{"formula": "orthorhombic MoSiB", "sg": "Cmcm", "xc": "GGA-PBE", "formation energy per atom [eV/atom]": -0.31}
{"formula": "trigonal GaAlSeS2", "sg": "P-3m1", "xc": "optB86b-vdW", "formation energy per atom [eV/atom]": -0.85}